Calculated properties

crystal & symmetry & theory & result \\
\hline
Ti₂Rh₅Ge & Pbam & DFT-r2SCAN & reflectivity at 450 nm 62 %; reflectivity at 550 nm 58 %; reflectivity at 633 nm 58 %; reflectivity at 650 nm 57 % \\
Cs₂SnS₁₄ & P2₁/c & r²SCAN+rVV10 & mean Bader atomic volume of cesium 37.9 Å3; mean Bader atomic volume of tin 16.0 Å3; mean Bader atomic volume of sulfur 26.8 Å3 \\
Ir₄ZnAl₃ & Pmmm & DFT-r2SCAN & Ir-5d N(E_F) per eV per Ir atom 0.17; Zn-3d N(E_F) per eV per Zn atom 0.014; Al-3p N(E_F) per eV per Al atom 0.075 \\
TlPdPu2S4 & Cmcm & DFT-r2SCAN & 6s-projected electron count per Tl site in the occupied bands 1.9; occupied Tl 6s band centre relative to E_F -4.70 eV; 6p-projected electron count per Tl site in the occupied bands 0.8; 4d-projected electron count per Pd site in the occupied bands 9.1; occupied Pd 4d band centre relative to E_F -2.61 eV; 6d-projected electron count per Pu site in the occupied bands 2.1 \\
ZrTaVO₆ & P4₂nm & r²SCAN+U & VB1–VB2 splitting in the spin channel of the VBM 0.00 eV \\
CsHfCl5 & Immm & r²SCAN+rVV10 & average volume per atom 30.2 Å³/atom \\
Ra₂NiCoS₄ & P4mm & DFT-r2SCAN & heat of formation -1.36 eV atom⁻¹ \\
Sc₂Co₃In₉ & Cmcm & DFT-r2SCAN & net magnetization 0.02 Bohr magnetons per atom \\